{"compound": "Fm-3m LiF(100) on R-3m NaRhO2(10-14)", "method": "r2SCAN+rVV10", "work of separation W_sep [J m-2]": 0.552, "shortest distance across the interface [Å]": 2.01, "interface dipole potential [eV]": -0.577}
{"compound": "Nb2Be", "space_group": "I4/mcm", "method": "r²SCAN", "theoretical density [g cm⁻³]": 7.27, "energy above the convex hull of competing phases [meV per atom]": 13, "cohesive energy Ec [eV per atom]": 5.67, "total density of states (TDOS) at EF [per eV per atom]": 0.73}
{"compound": "Fm-3m ScS(100) on Fm-3m MgS(100)", "method": "r2SCAN+rVV10", "remark": "this method failed a lab check: work of separation", "work of separation W_sep [J m-2]": 1.30}
{"compound": "CaO(100) on top of SrO2(001)", "method": "r2SCAN+rVV10 with HSE06 band edges", "valence band offset of CaO with respect to SrO2 [eV]": -0.304, "conduction band offset of CaO with respect to SrO2 [eV]": 0.303}
{"compound": "Ga1 In3 N4", "space_group": "I-42m", "method": "HSE06 with spin-orbit coupling where it matters, at 300 K", "electron density-of-states effective mass (HSE06) [m₀]": 0.09}
{"compound": "RbF(100) on top of ScF3(100)", "method": "r2SCAN+rVV10 with HSE06 band edges", "valence band offset of RbF with respect to ScF3 [eV]": 2.44, "conduction band offset of RbF with respect to ScF3 [eV]": 1.39}
{"compound": "RhSi/ZnS(110)", "method": "r²SCAN", "energy per unit interface area [J m-2]": 1.61}
{"compound": "Al1 Cu1 Hf7", "space_group": "Cmmm", "method": "r²SCAN", "theoretical density [g cm⁻³]": 12.23, "energy above the convex hull of competing phases [meV per atom]": 36, "cohesive energy Ec [eV per atom]": 5.91, "total density of states (TDOS) at EF [per eV per atom]": 0.86}
{"compound": "HfSSe/MoxW1−xTe2 (x = 0.25) vdW heterojunction", "method": "r2SCAN+rVV10 with HSE06 band edges", "remark": "unreliable, as it has next to no gap", "conduction band offset of HfSSe with respect to Mo0.25W0.75Te2 [eV]": -1.08}
{"compound": "V3B4(001) grown on SnO2(110)", "method": "r2SCAN+rVV10", "remark": "this method failed a lab check: work of separation", "work of separation W_sep [J m-2]": 3.07}
{"compound": "junction between Si1−xGex (x = 0.96875) and ZnxCd1−xS (x = 0.1875) grown on Ge(110)", "method": "HSE06 with spin–orbit coupling", "valence band offset of Si0.03125Ge0.96875 with respect to Zn0.1875Cd0.8125S [eV]": 1.91, "computed energy gap of Si0.03125Ge0.96875 [eV]": 0.724, "computed energy gap of Zn0.1875Cd0.8125S [eV]": 2.23}
{"compound": "ThNi2RuBe2", "space_group": "Cmmm", "system": "(150) surface, no spin", "method": "r²SCAN", "work function Φ [eV]": 3.65}